{"formula": "clean Rh(111)", "case": "ordered monolayer of the phosphonic acid C8H19O3P (R-PO(OH)2 → RPO3H* + ½ H2, R = octyl), grafting density 3.22 molecules/nm², 1 per simulation cell", "xc": "r2SCAN+rVV10 on rev-vdW-DF2 geometries", "remark": "not checked against measurements", "energy change per molecule on reaction of the gas with the uncoated surface (negative if energy is released) [eV]": -2.34, "bare-substrate work function [eV]": 5.26}
{"formula": "beta-Ga2O3", "sg": "C2/m, #12", "case": "substitutional Li on the Ga site neighboring substitutional Sn on the Ga site, charge +1, spin 1, on the Ga site with 4 O at a mean 1.84 Å and the Ga site with 6 O at a mean 2.00 Å, about Cs symmetry", "xc": "HSE", "N↑ − N↓ summed over all Ga atoms [electrons]": -0.04, "N↑ − N↓ summed over all Li atoms [electrons]": -0.01, "N↑ − N↓ summed over all O atoms [electrons]": 2.05, "N↑ − N↓ summed over all Sn atoms [electrons]": 0.00}